Simulation summary

| Compound | Space group | Case | Method | Result |
|---|---|---|---|---|
| monoclinic RbInAs | C2/m | - | PBEsol | average electron effective mass 0.18 m_e |
| CuAgB2Se4 | I-4 | +1% biaxial strain in the (001) plane | HSE06 | theoretical Eg 2.62 eV |